{"formula": "ordered In0.25Ga0.75Te", "case": "nanosheet", "xc": "SevenNet-0 (machine-learned potential)", "enthalpy of mixing from the two-dimensional end members InTe and GaTe of the same structure type [meV atom⁻¹]": 13.00}